Computed values

crystal & space group & case & functional & result & lab value \\
\hline
tetragonal PdHf$_2$ & I4/mmm & Zr$_{\mathrm{Hf}}$, dopant: Zr, 10% & GGA-PBEsol & density of states within about 0.4 eV of the Fermi energy 0.644 states/eV per atom & - \\
trigonal GaIrTh & P31m & Cu$_{\mathrm{Ir}}$ (next to 3 Ga and 6 Th), 1/9 substitution & GGA-PBEsol & density of states within about 0.4 eV of the Fermi energy 0.605 states/eV per atom & - \\
trigonal Sn$_3$GeSe$_8$ & P-3m1 & isolated sheet, thickness of 2 layers & PET-MAD-S 1.6+D3(BJ) (machine-learned potential) & energy of cleavage 0.33 J m-2 & - \\
trigonal GaInAsSb(11-20) surface & P3m1 & film thickness 6.4 Å & GGA-PBEsol & electron affinity (EA) 4.59 eV & - \\
orthorhombic Fe$_2$Sr$_3$O$_5$(010) surface & Immm & film thickness 7.6 Å & GGA-PBEsol & work function 2.38 eV & - \\
face-centered cubic Pd & - & - & GGA-PBE & longitudinal wave velocity of the polycrystalline aggregate 4.496 km s⁻¹; v$_t$ (polycrystal) 1.967 km s⁻¹; Debye temperature from elastic constants 265.6 K & longitudinal speed of sound 4.599 km/s (298 K, quasi-isotropic), transverse speed of sound 1900 m/s, or 1.9 km/s (fcc), Debye temperature 274 K (bulk value) \\
rhombohedral ZnMgO$_2$ & R3m & O$_{\mathrm{i}}$[0], relative to the pure elements, supercell of 28 atoms & MACE-MPA-0+D3(BJ) (machine-learned potential) & E$_{form}$ 1.14 eV & - \\
rhombohedral W$_4$Ti(0001) surface & R-3m & film thickness 9.2 Å & GGA-PBEsol & work function 4.26 eV & - \\